Simulation summary

compound; space group; method; energy relative to the R32 ordering with 71% unlike pairs [meV per atom]
rhombohedral GaAlO3; #161; DFT-PBEsol; -9.412